| Compound | Symmetry | Theory | Remark | E_f [eV per atom] | expt. |
|---|---|---|---|---|---|
| Nb3Mo2N5 | C2/m | GGA-PBE | - | -0.63 | - |
| AgPd2AuSn2 | P3m1 | MS2 | doubtful: it includes the strain energy of another functional's geometry | -0.32 | - |
| SnInAu2Ni | P3m1 | MS2 | doubtful: it includes the strain energy of another functional's geometry | -0.02 | - |
| Mg6S4SeTe | P3m1 | GGA-PBEsol | - | -1.26 | - |
| Pb2SbVO6 | Pmm2 | GGA-PBEsol | - | -1.60 | - |
| WTa | R-3m | GGA-PBEsol | - | 0.41 | - |
| NiPtMn6 | P4/mmm | DFT-LDA | doubtful | -0.04 | - |
| Rh3VO6 | Cmmm | PBE+U | - | -1.45 | - |
| TiIn | P4/mmm | MACE-MPA-0 (machine-learned potential) | - | -0.16 | - |
| SnReTe4 | P-6m2 | GGA-PBEsol | doubtful: it includes the strain energy of another functional's geometry | 0.16 | - |
| FeCo3 | P-3m1 | PET-OMat-S (machine-learned potential) | - | 0.04 | - |
| Ni2Tm5Sb | I4/mcm | GGA-PBE | - | -0.56 | - |
| Ta2ScLaO8 | P2 | MACE-MPA-0 (machine-learned potential) | - | -3.36 | - |
| GaMn | Pm-3m | GGA-PBE | not the ground state; doubtful: it includes the strain energy of another functional's geometry | 0.05 | - |
| rutile HfO2 | P4_2/mnm | SevenNet-l3i5+D3(BJ) (machine-learned potential) | - | -3.59 | HfO2 (monoclinic, P21/c): formation enthalpy -1117.6 kJ/mol (298 K, combustion calorimetry) |
| TaTi3Si8 | Cm | GGA-PBEsol | - | -0.59 | - |